Task: estimate the PBEsol ΔSCF on r2SCAN+rVV10 geometries result for a surface Zr atom (bonded to 6 O, and to N of the adsorbate; 1.5 Å below the adsorbate-free surface's top heavy atom) beside intact adsorbed SiH(NMe2)3 on hydroxylated monoclinic ZrO2(-111) surface (4.5 bridging OH/nm²) (coverage 0.75 per nm²) (remark: its lab check passed, but had no case like this; a bond of the surface opens; less sure for a transition metal in a compound).
Answer: ΔBE(Zr 3d5/2) vs. the substrate peak -0.17 eV

Task: estimate the r2SCAN meta-GGA result for a S interstitial defect in Ta in Im-3m (under 1 bar of S2, if no compound forms) (remark: not checked against measurements; beyond the dilute limit, so only a formal value).
Answer: log10 of the equilibrium concentration of dissolved S in atoms per host atom at 100 °C 8.7, log10 of the equilibrium concentration of dissolved S in atoms per host atom at 400 °C 2.7 and log10 of the equilibrium concentration of dissolved S in atoms per host atom at 800 °C -0.1

Q: What does LAK ΔSCF on r2SCAN geometries give for an added Al atom (bonded to 1 O at 1.83 Å and 4 N at 2.06 to 2.17 Å; in the electrode's outer plane) at Al on Ti's site (in the electrode's outer plane) in a stack of TiN(001)/m-HfO2(010)/TiN(001) stack with 7.5 extra O atoms per nm² (remark: atoms' shifts narrowly missed their lab check; one small model of the interface; the oxide's binding energies are probably too high)?
A: The Al 2p core-electron binding energy (CEBE) from the Fermi level, with one-line calibration to experiment is 74.58 eV.

Q: What does optB88-vdW//rev-vdW-DF2 give for CNH2* dissociation into NH2* and C* on the Al-terminated NiAl(100) surface (remark: not checked against measurements)?
A: The ΔE_rxn (species adsorbed separately) is -2.20 eV.

Q: What does r2SCAN on r2SCAN+rVV10 geometries give for the reaction Si-O + CH3OH → Si-OCH3 + H-O of one molecule with one Si-O bond in glassy HfSiO4 (at one 1.6 Å bond picked for a low transition state, with the attacked Si bonded to 4 O, and the leaving O to 2 Si at an angle of 130° to the bond) (remark: the same calculation in r2SCAN+rVV10 missed its lab check on reaction energies; a learned potential made the glass; the search is unsure in glasses with a metal; the molecule splits at another bond first; the attacked bond doesn't fully break)?
A: The reaction energy relative to the gas-phase molecule and the pristine glass (negative = exothermic) is -0.35 eV.

Q: What does HSE06 on r2SCAN+rVV10 geometries give for HfO2 (polar orthorhombic Pca2₁) doped with Gd on 6.25% of the cation sublattice and charge-balanced by vacancies on 1.56% of O sites (clamped to the polar phase's (111) plane at -2% biaxial strain, in its own lowest orientation, one quasi-random Hf30Gd2O63 cell) (remark: not checked against measurements; 4f levels left out)?
A: The calculated energy band gap (counting any defect levels) is 4.85 eV.

Q: What does LAK ΔSCF on r2SCAN geometries give for an O atom (neighbours Zn at 1.90 Å (which has 4 O), Zn at 1.91 Å (4 O), Zn at 1.92 Å (4 O); 2.16 Å from the defect) at an O vacancy (charge 0; the missing O was bonded to 2 In and 2 Zn; nearest metals Zn at 2.1 Å, Zn at 2.2 Å, In at 2.3 Å, In at 2.6 Å and Zn at 3.3 Å) in indium zinc oxide (amorphous, 1 In per 2 Zn) (remark: not checked against measurements; a learned potential made the glass)?
A: The O 1s XPS binding energy shift vs. the mean over O atoms in the defect-free film is -0.54 eV.

Task: estimate the PBEsol on HSE06 geometries result for Au on Si's site in 3C-SiC in F-43m (3C polytype, charge -1, spin 1, about C3v symmetry, nucleus: Au with 4 C at 2.11 to 2.14 Å, part of the defect and with the most spin) (remark: transition-metal guests' couplings missed their lab check; the ground state is unsure; the orbital term is left out, and may be large).
Answer: A_iso(¹⁹⁷Au) -28.9 MHz and axial hyperfine constant b of the ¹⁹⁷Au nucleus (where A∥ = a + 2b) -8.88 MHz

Q: What does DD-PBE0 on r2SCAN geometries give for interstitially incorporated Co in amorphous MgAl2O4 (charge +1, mean over cells) (remark: not checked against measurements; a learned potential made the glass)?
A: The Em for migration 10 Å away from the lowest-energy site is 1.68 eV.

Task: estimate the PBEsol ΔSCF on r2SCAN+rVV10 geometries result for an O atom (in HO4Ru; bonded to Ru, and to Ge of the surface) of reacted RuO4 (turned into HO4Ru (with H from the slab, on Ge)) on Ge(100)-(2×1) with one OH and one H coadsorbed on each dimer in a non-alternating arrangement along the row (coverage 0.78 per nm²) (remark: its lab check passed, but had no case like this; other products may be lower).
Answer: O 1s binding energy (referenced to the vacuum level of the adsorbate-free surface, calibrated to one measured line) 534.78 eV

Q: What does DD-r2SCAN + one-dimensional multiphonon theory with HSE06 coupling give for a Ta dopant on an In site in zinc-blende InP in F-43m (net spin 0 μB at charge +2 and 1 μB at charge +1) (remark: the carrier changes its orbital on the way; other routes probably dominate; such values missed their lab check badly, and real capture can be far faster)?
A: The hole-capture cross section of the +1 charge state at 300 K, direct multiphonon process is 6.3e-23 cm².

Q: What does rev-vdW-DF2 give for dmpd adsorbed on Ru(10-15) precovered with 13.3 O per nm² (1.35 nm² cell, dmpd: 2,4-dimethylpentadienyl) (remark: this method missed its lab check on clean surfaces; the layer rearranges into a higher form than its reference, and a lower one may exist; the search may have missed a lower arrangement of the layer)?
A: The formation energy ΔEf with respect to gaseous CH4 and H2 is 6.06 eV and the E_ads − E_ads(clean surface), positive if weaker is 2.89 eV.